Computed values

When the transition state for N penetration into the Rh(100) surface (θ_N = 1.7 atoms/nm², between the lowest energy minima in the depth ranges 0–2.15 Å and 2.15–4.3 Å) is calculated with rev-vdW-DF2, the N local-mode frequency, lower of two normal to the migration path, host frozen is 640 cm-1 and the higher frequency of the two N modes orthogonal to the reaction coordinate in a rigid host is 746 cm-1.